Q: What does PBEsol+DMFT give for Mn2Co4Au2N (space group No. 139)?
A: The largest local d moment surviving at long times in the paramagnet is 3.292 μ_B and the largest instantaneous d-shell magnetic moment is 3.517 μ_B.

Q: What does PBEsol+DMFT give for L12-ordered CrPt3?
A: The largest local d moment surviving at long times in the paramagnet is 3.347 μ_B and the largest instantaneous d-shell magnetic moment is 3.634 μ_B.